Computed values

LaTaO4 (space group #115) / GW (G0W0 from PBE) / theoretical direct band gap 3.964 eV
Ti2Mo2CN (space group I-4m2), at 12 GPa / DFT (r2SCAN) / unit cell dimension a 4.214 angstrom / cell parameter along the c axis 8.067 angstrom / density 7.273 g/cm^3 / nearest-neighbor distance averaged over all atoms 2.003 angstrom / shortest Ti–X distance (X in the first shell) 2.026 angstrom / maximum first-shell bond length around titanium 2.107 angstrom